| Formula | Space group | Case | Theory | Remark | ΔEf [eV] |
|---|---|---|---|---|---|
| ScRhZn4 | F-43m, no. 216 | V_Rh (q = 0) center, 24 atoms per supercell, pure elements as reference | DFT (r2SCAN) | doubtful | 3.6 |
| Ti3Ru4Al | Pmmm, no. 47 | V_Ti (q = 0) center (14-fold site), 32 atoms per supercell, pure elements as reference | hybrid DFT (HSE06) | doubtful: it includes the strain energy of another functional's geometry | 6.0 |
| CBiO3 | - | V_C (q = 0) center in a sheet, 40 atoms per supercell, pure elements as reference | r²SCAN+D4 | - | 8.5 |
| NbPt8 | I4/mmm, no. 139 | V_Pt (q = 0) center (next to 1 Nb and 11 Pt), supercell size: 27 atoms, chemical potential limit: Pt-rich | DFT (r2SCAN) | - | 1.4 |
| Sc5Si2As | Fmmm | neutral Sc vacancy (14-fold site), 32-atom cell, from the pure elements | DFT (PBEsol) | doubtful: it relaxed to a cell whose proportions differ from the given one's by over 8% | 1.5 |
| RuNi6Cu | P4/mmm, no. 123 | Cu_Ru (q = 0) center, 32 atoms per supercell, pure elements as reference | vdW-DF2 | doubtful: it includes the strain energy of another functional's geometry | -0.7 |
| NaSr2InBr6 | R3, no. 146 | V_Sr (q = 0) center (site 1 of 2), 30 atoms per supercell, pure elements as reference | SevenNet-0 (machine-learned potential) | - | 4.7 |
| La2Au3GaAl4 | P-4m2, no. 115 | V_Al (q = 0) center (site 3 of 3), 30 atoms per supercell, pure elements as reference | hybrid DFT (HSE06) | doubtful: it includes the strain energy of another functional's geometry | 1.8 |
| YAuSi | Pnma, no. 62 | H_i (q = 0) center, 24 atoms per supercell, pure elements as reference | SevenNet-l3i5 (machine-learned potential) | doubtful: it relaxed to a cell whose proportions differ from the given one's by over 8% | -0.1 |
| Hf2WTiC4 | R3m, no. 160 | Ti_W (q = 0) center, 32 atoms per supercell, pure elements as reference | BLYP | doubtful: it includes the strain energy of another functional's geometry | -2.2 |
| GeSi5 | P63mc | neutral Si-on-Ge antisite, 48-atom cell, Ge-rich | PET-OMat-S (machine-learned potential) | - | -0.1 |
| InGaB2As4 | P1 | neutral Ga-on-As antisite (next to 3 B), 32-atom cell, from the pure elements | DFT-LDA | doubtful: it includes the strain energy of another functional's geometry | 1.2 |
| ordered SnS0.5SeTe0.5 | C2/m, no. 12 | V_Se (q = 0) center, 24 atoms per supercell, pure elements as reference | DFT (r2SCAN) | - | 1.2 |
| Sr5InGa5 | P-6m2, no. 187 | Sr_i (q = 0) center, 33 atoms per supercell, pure elements as reference | mBEEF | doubtful: it includes the strain energy of another functional's geometry | 3.0 |
| Ba2LaTi2O7 | I4/mmm, no. 139 | V_O (q = 0) center (site 3 of 3), 24 atoms per supercell, pure elements as reference | MACE-MPA-0 (machine-learned potential) | - | 6.2 |
| RaAlO6I | P312 | neutral I interstitial, 27-atom cell, from the pure elements | SCAN | doubtful: it includes the strain energy of another functional's geometry | 3.8 |